compound	functional	enthalpy of formation [eV/atom]
cubic perovskite lead hafnium oxide	MS2	-2.48